{"compound": "Mn6B2Si", "space_group": "Immm", "method": "r2SCAN", "formation energy [eV/atom]": -0.04}